Calculated properties

PBEsol predicts that Sb3Se8 (space group R-3, #148) has a crystallographic density D_x of 5.803 g/cc, an average nearest-neighbor distance of 2.588 Å, a unit-cell parameter a of 9.642 Å, a lattice parameter c of 10.63 Å and an average distance from Sb to its 6 nearest neighbors of 2.885 Å.

PBEsol predicts that Pb2TeS (space group P4/mmm, #123) has a crystallographic density D_x of 7.996 g/cc, an average nearest-neighbor distance of 3.098 Å, an average distance from Te to its 6 nearest neighbors of 3.100 Å and an average distance from S to its 6 nearest neighbors of 3.100 Å.

PBEsol gives NbTaN2 (space group Imm2, #44) a crystallographic density D_x of 11.76 g/cc, an average nearest-neighbor distance of 2.207 Å and an average distance from N to its 6 nearest neighbors of 2.219 Å.

PBE predicts that Sc2GaBN4 (space group Aem2, #39) has a crystallographic density D_x of 4.306 g/cc, an average nearest-neighbor distance of 1.777 Å, a unit-cell parameter a of 8.532 Å, a lattice parameter b of 6.364 Å, a lattice parameter c of 6.434 Å and an average distance from Sc to its 4 nearest neighbors of 2.244 Å.